Simulation summary

A surface W atom (bonded to 10 W, and to Si and I of the adsorbate; 0.1 Å above the adsorbate-free surface's top heavy atom; one of 2 alike) beside reacted SiH2I2 (split into SiH2 (on W) and 2 × I (on W)) on bare W(110) slab (0.88 nm⁻² coverage) was studied in r²SCAN+rVV10 (remark: other products may be lower), where its W-W bond length (min) equals 2.72 Å, its longest W–W bond length equals 3.27 Å, its interatomic distance of the W-Si bond (substrate to adsorbate) equals 2.49 Å and its interatomic distance of the W-I bond (substrate to adsorbate) equals 2.87 Å.